Simulation summary

| compound | case | functional | remark | result |
|---|---|---|---|---|
| reaction Mo(C6H6)2* → Mo(cyclo[CCHCHCHCHCH])(C6H6)* + H* on Si-terminated tetragonal MoSi2(112) precovered with 1.2 C6H6 per nm² | surface cell area 1.65 nm² | harmonic transition-state theory on optB88-vdW//rev-vdW-DF2 | the same calculation in rev-vdW-DF2 missed its lab check on clean surfaces' barriers; may be too fast, as any rise to the separated fragments isn't counted | base-10 logarithm of the reaction probability per incident gas molecule at 300 °C, if not blocked by the layer -4.6 |
| the reaction Al(CH3)3* → Al(CH3)2* + CH3* on Mo(321) precovered with 5.4 Al per nm² | 1.11 nm² cell | harmonic transition-state theory on rev-vdW-DF2 | this method missed its lab check on clean surfaces' barriers; the barrier may be too low, as DFT didn't follow the whole path; may be too fast, as any rise to the separated fragments isn't counted | log10 of the fraction of gas-phase collisions with the surface that lead to reaction at 300 °C 0.0 |
| CH3OH* dissociation to CH2OH* + H* on O/Ir(111) with 9.7 O atoms/nm² | surface cell area 1.03 nm² | harmonic transition-state theory on RPBE//rev-vdW-DF2 | the barrier may be too high, as the path starts above the reactants' lowest state; the layer rearranges into a higher form than its reference, and a lower one may exist; the search may have missed a lower arrangement of the layer | base-10 logarithm of the reaction probability per incident gas molecule at 300 °C, if not blocked by the layer -16.7 |
| the reaction CH3OH* → CH2OH* + H* on Ru(10-15) precovered with 1.8 (Cp) per nm² | 1.69 nm² cell | harmonic transition-state theory on rev-vdW-DF2 | this method missed its lab check on clean surfaces' barriers; the barrier may be too high, as the path starts above the reactants' lowest state; any barrier to entering the layer is left out | base-10 logarithm of the reaction probability per incident gas molecule at 300 °C, if not blocked by the layer -2.2 |
| Si2H6* → 2 SiH3* on Cl-precovered, Si-terminated CoSi2(111) (9.9 Cl nm⁻²) | surface cell area 1.12 nm² | harmonic transition-state theory on RPBE//rev-vdW-DF2 | the layer has a lower arrangement that the search missed; the surface itself rearranges; the layer rearranges into a higher form than its reference, and a lower one may exist; may include a further rebuilding of the surface; no saddle, and the path may rise further | base-10 logarithm of the reaction probability per incident gas molecule at 300 °C, if not blocked by the layer -45.6 |
| the reaction Si2H6* → SiH3SiH2* + H* on Si-terminated Mo3Si(110) precovered with 17.7 F per nm² | 1.35 nm² cell | harmonic transition-state theory on optB88-vdW//rev-vdW-DF2 | the same calculation in rev-vdW-DF2 missed its lab check on clean surfaces' barriers; the surface itself rearranges; the layer rearranges into a higher form than its reference, and a lower one may exist | base-10 logarithm of the reaction probability per incident gas molecule at 300 °C, if not blocked by the layer -22.8 |
| reaction Al(CH3CH(CH2)CH3)3* → Al(CH3CH(CH2)CH3)2* + CH3CH(CH2)CH3* on Al-terminated θ-CuAl2(001) precovered with 1.6 hfac per nm² | 1.83 nm² cell, hfac: hexafluoroacetylacetonate | harmonic transition-state theory on rev-vdW-DF2 | this method missed its lab check on clean surfaces' barriers; the barrier may be far too high, as the top wasn't joined to the reactant; no saddle, as the path falls straight to the products; may be too fast, as any rise to the separated fragments isn't counted | base-10 logarithm of the reaction probability per incident gas molecule at 300 °C, if not blocked by the layer -6.0 |
| reaction Al(CH3)3* → Al(CH3)2* + CH3* on the Al/Rh termination of RhAl(110) precovered by F at 11.9 per nm² | surface cell area 1.01 nm² | harmonic transition-state theory on optB88-vdW//rev-vdW-DF2 | the same calculation in rev-vdW-DF2 missed its lab check on clean surfaces' barriers; the layer has a lower arrangement that the search missed; the saddle has no imaginary mode on a rigid slab; the surface itself rearranges; counts from the reactant's rearranged layer; may include a further rebuilding of the surface; may be too fast, as any rise to the separated fragments isn't counted | base-10 logarithm of the reaction probability per incident gas molecule at 300 °C, if not blocked by the layer 0.0 |
| decomposition of SiHCl3* to SiHCl2* + Cl* on Ru/Si-terminated RuSi(110) in the CsCl structure type, preloaded with 7.2 Cl/nm² | surface cell area 0.97 nm² | harmonic transition-state theory on RPBE//rev-vdW-DF2 | the surface itself rearranges; the layer rearranges into a higher form than its reference, and a lower one may exist; DFT didn't follow the whole path | base-10 logarithm of the reaction probability per incident gas molecule at 300 °C, if not blocked by the layer -31.1 |
| reaction Rh(MeCp)(chd)* → Rh(MeCp)* + chd* on Rh(211) precovered with 11.2 H per nm² | 1.78 nm² cell, chd: 1,3-cyclohexadiene | harmonic transition-state theory on optB88-vdW//rev-vdW-DF2 | the same calculation in rev-vdW-DF2 missed its lab check on clean surfaces' barriers; DFT didn't follow the whole path; an earlier saddle may be higher; may be too fast, as any rise to the separated fragments isn't counted | base-10 logarithm of the reaction probability per incident gas molecule at 300 °C, if not blocked by the layer 0.0 |
| the reaction HCl* → Cl* + H* on Si-terminated tetragonal WSi2(112) precovered with 12.1 F per nm² | 1.24 nm² cell | harmonic transition-state theory on r²SCAN+rVV10//rev-vdW-DF2 | the same calculation in rev-vdW-DF2 missed its lab check on clean surfaces' barriers; the layer has a lower arrangement that the search missed; the surface itself rearranges; the layer rearranges into a higher form than its reference, and a lower one may exist; the search may have missed a lower arrangement of the layer; may include a further rebuilding of the surface; the saddle is mainly another motion than the bond's breaking | base-10 logarithm of the reaction probability per incident gas molecule at 300 °C, if not blocked by the layer -7.9 |
| reaction Ru(Me-amd)2(CO)2* → Ru(Me-amd)(CO)2* + Me-amd* on Al-terminated RuAl(100) precovered with 13.6 H per nm² | 1.61 nm² cell, Me-amd: N,N'-dimethylacetamidinate | harmonic transition-state theory on optB88-vdW//rev-vdW-DF2 | the same calculation in rev-vdW-DF2 missed its lab check on clean surfaces' barriers; the barrier may be far too high, as the path may not begin at the reactant's lowest pose; any barrier to entering the layer is left out; DFT didn't follow the whole path; may be too fast, as any rise to the separated fragments isn't counted | base-10 logarithm of the reaction probability per incident gas molecule at 300 °C, if not blocked by the layer 0.0 |